When orthorhombic O5PW in #62 (+0.5% (001) biaxial strain) is calculated with PET-OMAD-S (machine-learned potential), the E_strained − E_unstrained is 0.463 meV per atom and the ⟨σ∥⟩ (tension positive) is 1.032 GPa.